Simulation summary

Compound  Symmetry  Method  G [GPa]  Young's modulus E [GPa]
triclinic In(SeO₃)(OH)  P1̄  r2SCAN+rVV10  24  60